Relaxed structures from a DFT study of Sc on Al's site next to Zr on Al's site in AlN (P63mc)

They can include metastable forms, forms that only their symmetry keeps from distorting, and reference structures, such as a clean host or a free molecule. Many lattices were held, and may come from another functional. Learned potentials proposed many of the starting structures, and made any amorphous part.

A supercell with the defect (78 Al, 80 N, 1 Sc and 1 Zr atoms, charge +1), relaxed in r2SCAN:
160
Lattice="-12.4285 0 0 6.2142 -5.3817 9.9579 -1.5536 13.4542 0" pbc="T T T"
Al -6.215 1.797 0.001
Al -9.295 1.857 0
Al -10.872 4.493 0
Al -7.752 4.502 0.01
Al -4.669 4.482 0.006
Al -1.565 4.5 0.001
Al -3.127 7.148 0.002
Al -9.308 7.157 0.009
Al -6.212 7.177 0.01
Al -7.761 9.86 -0.001
N -1.703 -0.809 1.842
N -1.555 9.687 1.84
N -7.743 -0.892 1.893
N -4.69 -0.885 1.895
N -10.75 -0.823 1.926
N -9.299 1.825 1.898
N -6.218 1.8 1.898
N -3.132 1.823 1.894
N -0.004 1.793 1.896
N -10.87 4.475 1.901
N -7.759 4.5 1.912
N -4.674 4.485 1.908
N -1.557 4.478 1.899
N -3.126 7.132 1.904
N 0.014 7.135 1.894
N -9.316 7.168 1.912
N -6.214 7.18 1.912
N -10.876 9.861 1.898
N -7.765 9.865 1.907
N -4.656 9.871 1.904
Zr -1.575 11.645 2.421
Al -7.761 0.902 2.487
Al -4.672 0.908 2.489
Al -10.844 0.969 2.503
Al -1.592 0.964 2.49
Al -9.308 3.608 2.497
Al -6.219 3.587 2.496
Al -3.118 3.604 2.49
Al -0.001 3.597 2.49
Al -10.862 6.259 2.494
Al -7.76 6.285 2.511
Al -4.681 6.264 2.508
Al -1.553 6.263 2.487
Al -3.145 8.899 2.489
Al 0.037 8.9 2.488
Al -9.313 8.959 2.492
Al -6.218 8.964 2.502
Al -10.804 11.651 2.503
Al -7.768 11.66 2.494
Al -4.734 11.665 2.492
N -9.315 -1.796 4.394
N -6.213 -1.79 4.388
N -3.106 -1.786 4.383
N -7.77 0.896 4.386
N -4.66 0.898 4.387
N -1.554 0.899 4.383
N 1.554 0.907 4.394
N -9.319 3.592 4.396
N -6.218 3.584 4.394
N -3.105 3.588 4.386
N -0.001 3.588 4.387
N -7.761 6.284 4.421
N -4.67 6.28 4.417
N -1.551 6.276 4.383
N 1.556 6.276 4.393
N -9.325 8.968 4.39
N -6.211 8.966 4.412
N -3.103 8.97 4.379
N -0.002 8.969 4.382
N -0.004 -1.796 4.484
Al -7.761 -0.892 4.986
Al -4.666 -0.891 4.984
Al -1.585 -0.873 5.021
Al 1.585 -0.877 5.009
Al -9.315 1.799 4.983
Al -6.216 1.79 4.979
Al -3.112 1.799 4.982
Al -0.002 1.801 4.986
Al -7.766 4.481 4.987
Al -4.661 4.472 4.974
Al -1.554 4.483 4.979
Al 1.552 4.482 4.979
Al -9.325 7.176 4.984
Al -6.216 7.177 5.026
Al -3.1 7.17 4.973
Al 0.001 7.167 4.977
Al -1.552 9.828 5.022
Al -7.775 9.874 4.972
Al -4.653 9.873 4.974
Al 1.554 9.864 4.984
N -6.229 -3.569 6.86
N -3.086 -3.569 6.861
N 0.002 -3.594 6.898
N 3.1 -3.583 6.878
N -7.772 -0.892 6.879
N -4.658 -0.898 6.879
N -1.553 -0.887 6.894
N 1.557 -0.894 6.89
N -6.214 1.783 6.876
N -3.102 1.787 6.876
N -0.001 1.794 6.88
N 3.103 1.785 6.875
N -7.772 4.471 6.892
N -4.653 4.46 6.862
N -1.553 4.483 6.877
N 1.548 4.481 6.875
N -9.333 7.18 6.888
N -3.088 7.184 6.86
N -0.002 7.18 6.868
N -6.215 7.178 6.983
Al -4.603 6.243 7.433
Al -6.212 9.041 7.434
Al -6.219 -1.778 7.469
Al -3.103 -1.781 7.479
Al 0.001 -1.792 7.473
Al 3.108 -1.79 7.475
Al -7.771 0.898 7.47
Al -4.656 0.896 7.47
Al -1.55 0.904 7.483
Al 1.549 0.898 7.477
Al -6.204 3.574 7.455
Al -3.097 3.575 7.471
Al -0.003 3.585 7.472
Al 3.09 3.571 7.46
Al -7.811 6.253 7.473
Al -1.545 6.275 7.464
Al 1.535 6.272 7.456
Al -3.109 8.967 7.474
Al 0.003 8.966 7.476
Al 3.104 8.985 7.455
N -4.656 -4.278 9.305
N -4.49 6.179 9.304
N -1.56 -4.488 9.373
N 1.553 -4.483 9.372
N 4.658 -4.461 9.354
N -6.23 -1.751 9.366
N -0.001 -1.796 9.371
N 3.101 -1.784 9.37
N -3.086 -1.75 9.371
N -4.652 0.898 9.367
N -1.54 0.901 9.376
N 1.541 0.886 9.371
N 4.654 0.906 9.37
N 3.07 3.545 9.355
N -6.198 3.574 9.354
N -3.081 3.552 9.37
N 0.001 3.581 9.371
N 4.519 6.194 9.405
N -1.524 6.269 9.36
N 1.511 6.269 9.35
Sc -6.161 7.21 9.786
Al -6.232 -3.53 9.949
Al -4.623 4.44 9.948
Al 4.634 4.387 9.895
Al 1.543 4.479 9.95
Al 3.017 7.202 9.896
Al 3.096 -3.571 9.955
Al -6.207 1.776 9.952
Al -3.051 7.166 9.953
Al -0.01 7.18 9.956
